(100) orthorhombic GaNiPt4 surface (space group Cmmm), thickness t = 7.8 Å
functional: DFT (PBEsol)
work function φ: 5.37 eV

ZnRuBaP, film, in (100) orientation,, slab thickness of about 8 Å, indexed in the ordered cell, Ru atoms nearest the surface replaced with Fe
functional: HSE06 hybrid DFT
remark: doubtful
work function φ: 2.38 eV

SrCaAg (space group C2/m), (001) surface, 21.7 Å film
functional: HSE06 hybrid DFT
work function φ: 2.75 eV

WPt3 (space group P63/mmc), (10-10) surface, 9.5 Å film
functional: r2SCAN+D3(BJ)+SOC
work function φ: 5.39 eV